Compound & Case & Method & Remark & IR intensity per cell from the dynamic dipole normal to the surface [km/mol] \\
\hline
a-SiO2 (4.1 OH/nm²) & band of the scissor of CH2 bonded to C and N (mixed with the antisymmetric deformation of CH3 bonded to C; one mode per cell) at the reacting site after the step O-H* + SiMe3(NEt2) → O-SiMe2(NEt2)* + CH4, simulation cell of 1.5 nm² & DFT (PBEsol) & not checked against measurements; one small patch, and a learned potential made the glass; the product may have lower forms & 0.0 \\